Computed values

| Crystal | Case | Functional | Remark | Thermodynamic energy threshold E_thr at 0 K [eV] |
|---|---|---|---|---|
| process e⁻ + CF₃CF₂CHF₂ → CHF₂CF₂ + CF₃⁻ (dissociative attachment, gas phase) | parent molecule: 1,1,1,2,2,3,3-heptafluoropropane | B2GP-PLYP-D3(BJ)//ωB97X-D3(BJ) | not checked against measurements | 2.20 |
| gas-phase ion-pair formation e⁻ + InEtCl2 → InCl2⁻ + C2H5⁺ + e⁻ | - | CCSD(T)//ωB97X-D3(BJ) | not checked against measurements | 7.27 |
| the gas-phase dissociative ionization e⁻ + TaCl2Br → TaClBr + Cl⁺ + 2 e⁻ | - | CCSD(T)//ωB97X-D3(BJ) | not checked against measurements; a ground state's spin is unsure | 17.56 |
| gas-phase dissociative ionization e⁻ + Si2H5(NiPr2) → SiH3SiH2N(CH(CH3)2)CHCH3⁺ + CH3 + 2 e⁻ | parent molecule: (diisopropylamino)disilane | CCSD(T)//ωB97X-D3(BJ) | not checked against measurements | 8.47 |
| electron-impact cracking of Fe(CO)₃(N₂) gas to Fe(CO)₃⁺ + N₂ + 2e⁻ | - | r2SCAN-D4//ωB97X-D3(BJ) | not checked against measurements | 8.70 |
| gas-phase dissociative attachment (e + B(OH)₃ → OH + B(OH)₂⁻) | - | PBE0-D3(BJ)//ωB97X-D3(BJ) | not checked against measurements | 5.78 |
| the gas-phase dissociative electron attachment e⁻ + TaCl3(NH2) → TaCl3 + NH2⁻ | - | r2SCAN-D4//ωB97X-D3(BJ) | not checked against measurements; a ground state's spin is unsure | 3.45 |
| the gas-phase dissociative ionization e⁻ + Zr(SH) → Zr⁺ + SH + 2 e⁻ | - | r2SCAN-D4//ωB97X-D3(BJ) | not checked against measurements; a ground state's spin is unsure; an atom's spin-orbit lowering may be too small; the neutral has a lower form | 10.24 |